Calculated properties

When the (100) surface of Rb8Pd3PtGe4O16 (P-4) is calculated with DFT-r2SCAN (remark: perhaps lowered by a distortion), the surface energy σ is 0.53 J m-2. When the triclinic F6N2O7S3 (10-3) surface (P1) is calculated with r2SCAN+rVV10, the surface energy σ is 0.12 J m-2. When orthorhombic indium gallium aluminum oxide (InGa2AlO6) (Pna21) is calculated with DFT-r2SCAN, the rigidity modulus is 77 GPa and the Young's modulus E is 202 GPa. We ran DFT-r2SCAN on tetragonal palladium copper zinc antimonide (PdCu4ZnSb) (P4/nmm) and found that its magnetic moment is 0.00 μB/atom. When monoclinic bismuth aluminum sulfide (BiAlS3) (C2/m) is calculated with r2SCAN+rVV10, the formation energy from the elements is -0.80 eV per atom. When monoclinic hafnium titanium oxide (Hf2TiO6) (Cc) is calculated with DFT-HSE06, the computed VBM–CBM gap is 4.92 eV. When orthorhombic rubidium magnesium aluminum sulfide (RbMgAlS3) (C2221) is calculated with DFT-HSE06, the computed smallest valence-to-conduction band separation at the same k-point is 4.44 eV. When delafossite AlCuO2 (R-3m) is calculated with DFT-r2SCAN, the rigidity modulus is 89 GPa and the Young's modulus E is 231 GPa. When tetragonal yttrium nickel antimonide (Y3NiSb3) (I-4m2) is calculated with DFT-r2SCAN, the formation energy from the elements is -1.20 eV per atom. We ran DFT-r2SCAN on rhombohedral hafnium indium nitride (Hf6InN) (R-3) and found that its magnetic moment is 0.00 μB/atom. We ran r2SCAN+rVV10 on monoclinic zinc beryllium selenide (ZnBe3Se4) (Pm) and found that its magnetic moment is 0.00 μB/atom. When Li on Zn's site in Zn3Se2S (Cmc21) is calculated with the study of a defect (r2SCAN+rVV10, against HSE06's band edges, with one trapped carrier's self-interaction removed), the E_f(defect) at E_F = (E_V + E_C)/2 for the most favorable chemical potentials is -0.15 eV. We ran DFT-r2SCAN on cubic gadolinium bismuth oxide (Gd5Bi3O12) (Im-3m) and found that its computed VBM–CBM gap is 2.61 eV. When the trigonal Ac2Cl2Si (0001) surface (P-3m1) is calculated with r2SCAN+rVV10, the semilocal IP is 4.35 eV and the electron affinity χ from a semilocal functional is 3.56 eV. We ran DFT-r2SCAN on rhombohedral titanium tungsten carbide (Ti3W4C7) (R3) and found that its formation energy from the elements is -0.40 eV per atom. When orthorhombic BeN2Si (Pca21) is calculated with DFT-HSE06, the computed smallest valence-to-conduction band separation at the same k-point is 5.76 eV. When CuSiB6 (Cmce) is calculated with DFT-r2SCAN, the formation energy from the elements is 0.02 eV per atom. We ran r2SCAN+rVV10 on a (230) slab of orthorhombic scandium ruthenium chloride (Sc4RuCl6) (Pbam) (remark: may be polar) and found that its surface energy σ is 0.26 J m-2. We ran RPBE on the trigonal As3BFe21Ge4 (0001) surface (P-3m1) (slab: large) and found that its ΔE_H (RPBE) is -0.62 eV, its ΔE_S (RPBE) is -1.60 eV and its RPBE adsorption energy difference E_ads(H) − E_ads(S) is 0.98 eV. We ran evGW0 from r2SCAN on tetragonal strontium beryllium nitride (SrBe2N2) (I4/mcm) and found that its E_g^dir (evGW₀) is 3.90 eV. When AsSe2 (C2/m) is calculated with r2SCAN+rVV10, the magnetic moment is 0.00 μB/atom. We ran r2SCAN+U on triclinic LiMg7O32PV15 (P1) and found that its volume is 10.5 Å³/atom. We ran r2SCAN+rVV10 on HfBi2 (I4/mmm) and found that its volume is 28.1 Å³/atom. When orthorhombic scandium cobalt nickel silicide (Sc2CoNi2Si) (Amm2) is calculated with DFT-r2SCAN, the volume is 13.6 Å³/atom.